Simulation summary

We ran PBEsol on TiTaGeSi$_{3}$ (space group C222) and found that its formation enthalpy is -0.56 eV/atom.
We ran PBE on GeHf$_{2}$O$_{6}$ (space group C2) (+2.4% isotropic strain within the (100) plane) and found that its m$_{e}$* is 0.65 m₀.